Y2ZrAg (P4/mmm, no. 123) by r2SCAN -> formation energy -0.08 eV atom⁻¹
C8H10N4Se2 (C2/c) by r²SCAN+rVV10 -> formation energy 0.01 eV atom⁻¹
Ba2SrCaNi (P4/mmm, no. 123) by r2SCAN -> formation energy 0.04 eV atom⁻¹
Sr2Pt (C2/m, no. 12) by r²SCAN+rVV10 -> formation energy -0.65 eV atom⁻¹
TlPbH2Cl8 (P-1, no. 2) by r²SCAN+rVV10 -> formation energy -0.82 eV atom⁻¹
Ca4Au3Si (Pmm2, no. 25) by r2SCAN -> formation energy -0.73 eV atom⁻¹
Rb3Co2F7 (I4/mmm, no. 139) by r²SCAN+U -> formation energy -2.73 eV atom⁻¹
Hf6GeBi2 (P-62m) by r2SCAN -> formation energy -0.36 eV atom⁻¹
A15 V3Ge (Pm-3n, no. 223) by r2SCAN -> formation energy -0.38 eV atom⁻¹ [lab value: formation enthalpy -141.2 kJ/mol (cubic, 298 K)]
FeIBr (P-1, no. 2) by r²SCAN+U+rVV10 -> formation energy -0.56 eV atom⁻¹
LaCuAl (P-62m) by r2SCAN -> formation energy -0.39 eV atom⁻¹
Y5Al2Se2 (Cmce, no. 64) by r2SCAN -> formation energy -1.08 eV atom⁻¹
Pd3PtGe (C2/m, no. 12) by r2SCAN -> formation energy -0.27 eV atom⁻¹
Na3La2NdTe6 (C2/m, no. 12) by r²SCAN+rVV10 -> formation energy -1.62 eV atom⁻¹
Pd4Sn (Fdd2, no. 43) by r2SCAN -> formation energy -0.35 eV atom⁻¹
Rb2C6O4Br2·2H2O (P21/c, no. 14) by r²SCAN+rVV10 -> formation energy -0.88 eV atom⁻¹
Sr2AcTaN4 (Pmn21) by r2SCAN -> formation energy -1.34 eV atom⁻¹
La3AgGa (Cmcm, no. 63) by r2SCAN -> formation energy -0.36 eV atom⁻¹
La2Ga3Si (Pmm2, no. 25) by r2SCAN -> formation energy -0.83 eV atom⁻¹
Fr2KRuF6 (Fm-3m, no. 225) by r2SCAN -> formation energy -2.63 eV atom⁻¹
TbTm3(PO4)4 (Cm, no. 8) by r2SCAN -> formation energy -3.34 eV atom⁻¹
K2BC3N3 (Fdd2, no. 43) by r2SCAN -> formation energy -0.29 eV atom⁻¹
Y2IrIn (P4/mmm, no. 123) by r2SCAN -> formation energy -0.76 eV atom⁻¹
Ba16Re6O37 (C2/m, no. 12) by r2SCAN -> formation energy -2.63 eV atom⁻¹
CmSbSe (P4/nmm, no. 129) by r²SCAN+rVV10 -> formation energy -1.50 eV atom⁻¹
RbK2(CO3)2 (R-3m, no. 166) by r2SCAN -> formation energy -1.73 eV atom⁻¹
Ag3B6O10I (Pnma, no. 62) by r2SCAN -> formation energy -2.01 eV atom⁻¹
KY2AgSe4 (Cmcm) by r²SCAN+rVV10 -> formation energy -1.72 eV atom⁻¹
Ni12InSb3 (P4/mmm, no. 123) by r2SCAN -> formation energy -0.10 eV atom⁻¹
NaCHN4·H2O (Pmma, no. 51) by r²SCAN+rVV10 -> formation energy -0.42 eV atom⁻¹
CoAl2O4 (Fd-3m) by r²SCAN+U -> formation energy -2.83 eV atom⁻¹ [lab value: formation enthalpy -1947 kJ/mol (298 K)]
Zr2VRu5B2 (P4/mbm, no. 127) by r2SCAN -> formation energy -0.69 eV atom⁻¹